Relaxed structures from a DFT study of IrAl3 (P63/mmc); Na3As-type structure, in tension along [0001]

They can include metastable forms, forms that only their symmetry keeps from distorting, and reference structures, such as a clean host or a free molecule. Many lattices were held, and may come from another functional.

The crystal (IrAl3), relaxed in r2SCAN with its tensile strain held at 1% and its other strains free:
{"group": "P6_3/mmc", "cell": {"a": 4.263, "c": 7.815}, "sites": [["Al", "2b", 0, 0, 0.25], ["Al", "4f", "1/3", "2/3", 0.5799], ["Ir", "2c", "1/3", "2/3", 0.25]]}

The crystal (IrAl3), relaxed in r2SCAN with its tensile strain held at 2.5% and its other strains free:
{"group": "P6_3/mmc", "cell": {"a": 4.257, "c": 7.931}, "sites": [["Al", "2b", 0, 0, 0.25], ["Al", "4f", "1/3", "2/3", 0.5801], ["Ir", "2c", "1/3", "2/3", 0.25]]}

The crystal (IrAl3), relaxed in r2SCAN with its tensile strain held at 5% and its other strains free:
{"group": "P6_3/mmc", "cell": {"a": 4.246, "c": 8.124}, "sites": [["Al", "2b", 0, 0, 0.25], ["Al", "4f", "1/3", "2/3", 0.5808], ["Ir", "2c", "1/3", "2/3", 0.25]]}

The crystal (IrAl3), relaxed in r2SCAN with its tensile strain held at 7.5% and its other strains free:
{"group": "P6_3/mmc", "cell": {"a": 4.237, "c": 8.317}, "sites": [["Al", "2b", 0, 0, 0.25], ["Al", "4f", "1/3", "2/3", 0.5819], ["Ir", "2c", "1/3", "2/3", 0.25]]}

The crystal (IrAl3), relaxed in r2SCAN with its tensile strain held at 10% and its other strains free:
{"group": "P6_3/mmc", "cell": {"a": 4.227, "c": 8.511}, "sites": [["Al", "2b", 0, 0, 0.25], ["Al", "4f", "1/3", "2/3", 0.5837], ["Ir", "2c", "1/3", "2/3", 0.25]]}

The crystal (IrAl3), relaxed in r2SCAN with its tensile strain held at 12.5% and its other strains free:
{"group": "P6_3/mmc", "cell": {"a": 4.219, "c": 8.704}, "sites": [["Al", "2b", 0, 0, 0.25], ["Al", "4f", "1/3", "2/3", 0.5859], ["Ir", "2c", "1/3", "2/3", 0.25]]}

The crystal (IrAl3), relaxed in r2SCAN with its tensile strain held at 17.5% and its other strains free:
{"group": "P6_3/mmc", "cell": {"a": 4.206, "c": 9.091}, "sites": [["Al", "2b", 0, 0, 0.25], ["Al", "4f", "1/3", "2/3", 0.5924], ["Ir", "2c", "1/3", "2/3", 0.25]]}

The crystal (IrAl3), relaxed in r2SCAN with its tensile strain held at 15% and its other strains free:
{"group": "P6_3/mmc", "cell": {"a": 4.212, "c": 8.898}, "sites": [["Al", "2b", 0, 0, 0.25], ["Al", "4f", "1/3", "2/3", 0.589], ["Ir", "2c", "1/3", "2/3", 0.25]]}

The crystal (IrAl3), relaxed in PBEsol with its tensile strain held at 1% and its other strains free:
{"group": "P6_3/mmc", "cell": {"a": 4.264, "c": 7.812}, "sites": [["Al", "2b", 0, 0, 0.25], ["Al", "4f", "1/3", "2/3", 0.5792], ["Ir", "2c", "1/3", "2/3", 0.25]]}

The crystal (IrAl3), relaxed in PBEsol with its tensile strain held at 2.5% and its other strains free:
{"group": "P6_3/mmc", "cell": {"a": 4.258, "c": 7.928}, "sites": [["Al", "2b", 0, 0, 0.25], ["Al", "4f", "1/3", "2/3", 0.5793], ["Ir", "2c", "1/3", "2/3", 0.25]]}

The crystal (IrAl3), relaxed in PBEsol with its tensile strain held at 5% and its other strains free:
{"group": "P6_3/mmc", "cell": {"a": 4.247, "c": 8.121}, "sites": [["Al", "2b", 0, 0, 0.25], ["Al", "4f", "1/3", "2/3", 0.5798], ["Ir", "2c", "1/3", "2/3", 0.25]]}

The crystal (IrAl3), relaxed in PBEsol with its tensile strain held at 7.5% and its other strains free:
{"group": "P6_3/mmc", "cell": {"a": 4.236, "c": 8.315}, "sites": [["Al", "2b", 0, 0, 0.25], ["Al", "4f", "1/3", "2/3", 0.5808], ["Ir", "2c", "1/3", "2/3", 0.25]]}

The crystal (IrAl3), relaxed in PBEsol with its tensile strain held at 10% and its other strains free:
{"group": "P6_3/mmc", "cell": {"a": 4.227, "c": 8.508}, "sites": [["Al", "2b", 0, 0, 0.25], ["Al", "4f", "1/3", "2/3", 0.5823], ["Ir", "2c", "1/3", "2/3", 0.25]]}

The crystal (IrAl3), relaxed in PBEsol with its tensile strain held at 12.5% and its other strains free:
{"group": "P6_3/mmc", "cell": {"a": 4.219, "c": 8.702}, "sites": [["Al", "2b", 0, 0, 0.25], ["Al", "4f", "1/3", "2/3", 0.5843], ["Ir", "2c", "1/3", "2/3", 0.25]]}

The crystal (IrAl3), relaxed in PBEsol with its tensile strain held at 17.5% and its other strains free:
{"group": "P6_3/mmc", "cell": {"a": 4.203, "c": 9.088}, "sites": [["Al", "2b", 0, 0, 0.25], ["Al", "4f", "1/3", "2/3", 0.5903], ["Ir", "2c", "1/3", "2/3", 0.25]]}

The crystal (IrAl3), relaxed in PBEsol with its tensile strain held at 15% and its other strains free:
{"group": "P6_3/mmc", "cell": {"a": 4.21, "c": 8.895}, "sites": [["Al", "2b", 0, 0, 0.25], ["Al", "4f", "1/3", "2/3", 0.5872], ["Ir", "2c", "1/3", "2/3", 0.25]]}

The crystal (IrAl3), relaxed in RPBE with its tensile strain held at 1% and its other strains free:
{"group": "P6_3/mmc", "cell": {"a": 4.314, "c": 7.908}, "sites": [["Al", "2b", 0, 0, 0.25], ["Al", "4f", "1/3", "2/3", 0.5791], ["Ir", "2c", "1/3", "2/3", 0.25]]}

The crystal (IrAl3), relaxed in RPBE with its tensile strain held at 2.5% and its other strains free:
{"group": "P6_3/mmc", "cell": {"a": 4.307, "c": 8.026}, "sites": [["Al", "2b", 0, 0, 0.25], ["Al", "4f", "1/3", "2/3", 0.5792], ["Ir", "2c", "1/3", "2/3", 0.25]]}

The crystal (IrAl3), relaxed in RPBE with its tensile strain held at 5% and its other strains free:
{"group": "P6_3/mmc", "cell": {"a": 4.297, "c": 8.222}, "sites": [["Al", "2b", 0, 0, 0.25], ["Al", "4f", "1/3", "2/3", 0.5797], ["Ir", "2c", "1/3", "2/3", 0.25]]}

The crystal (IrAl3), relaxed in RPBE with its tensile strain held at 7.5% and its other strains free:
{"group": "P6_3/mmc", "cell": {"a": 4.287, "c": 8.417}, "sites": [["Al", "2b", 0, 0, 0.25], ["Al", "4f", "1/3", "2/3", 0.5809], ["Ir", "2c", "1/3", "2/3", 0.25]]}

The crystal (IrAl3), relaxed in RPBE with its tensile strain held at 10% and its other strains free:
{"group": "P6_3/mmc", "cell": {"a": 4.277, "c": 8.613}, "sites": [["Al", "2b", 0, 0, 0.25], ["Al", "4f", "1/3", "2/3", 0.5823], ["Ir", "2c", "1/3", "2/3", 0.25]]}

The crystal (IrAl3), relaxed in RPBE with its tensile strain held at 12.5% and its other strains free:
{"group": "P6_3/mmc", "cell": {"a": 4.27, "c": 8.809}, "sites": [["Al", "2b", 0, 0, 0.25], ["Al", "4f", "1/3", "2/3", 0.5845], ["Ir", "2c", "1/3", "2/3", 0.25]]}

The crystal (IrAl3), relaxed in RPBE with its tensile strain held at 15% and its other strains free:
{"group": "P6_3/mmc", "cell": {"a": 4.264, "c": 9.005}, "sites": [["Al", "2b", 0, 0, 0.25], ["Al", "4f", "1/3", "2/3", 0.5873], ["Ir", "2c", "1/3", "2/3", 0.25]]}

The crystal (IrAl3), relaxed in RPBE with its tensile strain held at 17.5% and its other strains free:
{"group": "P6_3/mmc", "cell": {"a": 4.255, "c": 9.2}, "sites": [["Al", "2b", 0, 0, 0.25], ["Al", "4f", "1/3", "2/3", 0.5907], ["Ir", "2c", "1/3", "2/3", 0.25]]}

The crystal (IrAl3), relaxed in RPBE with its tensile strain held at 16.25% and its other strains free:
{"group": "P6_3/mmc", "cell": {"a": 4.259, "c": 9.102}, "sites": [["Al", "2b", 0, 0, 0.25], ["Al", "4f", "1/3", "2/3", 0.5889], ["Ir", "2c", "1/3", "2/3", 0.25]]}

The crystal (IrAl3), relaxed in RPBE with its tensile strain held at 13.81% and its other strains free:
{"group": "P6_3/mmc", "cell": {"a": 4.266, "c": 8.911}, "sites": [["Al", "2b", 0, 0, 0.25], ["Al", "4f", "1/3", "2/3", 0.586], ["Ir", "2c", "1/3", "2/3", 0.25]]}
